Calculated properties

rhombohedral MoCoNi₃Si₇ (molybdenum cobalt nickel silicide) (R3m), Ge_Si (site 5 of 7), 1 in 21 by DFT-r2SCAN => lattice constant a 3.785 Å, lattice constant c 38.66 Å, mean distance from the doped site to its 4 nearest neighbours 2.383 Å, change in volume per atom 0.759 %
titanium(IV) oxide (anatase), (110) surface plane, 6.7 Å film by DFT-PBE => electron affinity 4.34 eV [observed: TiO2 (anatase, I41/amd): electron affinity = 4.1 eV (conduction band minimum relative to vacuum)]
ordered Hf₀.₂₅Zr₀.₇₅SnTe₄, 2D slab by DFT-r2SCAN => density of states within about 0.4 eV of the Fermi level 0.320 states/eV per atom
monoclinic CoNi₃HfZrSi₄ (P2) by DFT-PBE (remark: doubtful: it includes the strain energy of another functional's geometry) => energy of formation -0.76 eV per atom
trigonal HfSSe (P3m1), 2D slab, 1 layer by HSE06@PBE => calculated band gap 1.55 eV
Mg3AlBS6 (Pmn21) by DFT-PBE => volume 19.8 Å³ per atom
tetragonal ordered Mg₀.₅Zn₀.₅O (P4/mmm), (110) surface plane, 8.5 Å film by PBEsol+D3(BJ) => electron affinity 2.87 eV
rhombohedral ordered AlSe₀.₅S₀.₅ (R3m), 2D slab, 3 layers by PBEsol+D3 => cleavage energy 0.32 J/m²
orthorhombic MgHgZnTe₃ (magnesium mercury zinc telluride) (Imm2), (100) surface plane, 4.5 Å film by DFT-PBEsol => mean distance to the nearest neighbour 2.659 Å, distance between the film's outermost nuclei 3.316 Å, shortest distance between two atoms 2.567 Å
trigonal AlBNP (P3m1), neutral v_N, 36-atom cell, from the pure elements by PBE+D3(BJ) (remark: doubtful) => defect formation energy 3.40 eV
Cd2Zn8Te3S3Se4 (Pm) by DFT (LDA) => mean electron mass 0.09 electron masses
CsCl-type TiRu by DFT-PBE => density of states within about 0.2 eV of the Fermi level 0.265 states/eV per atom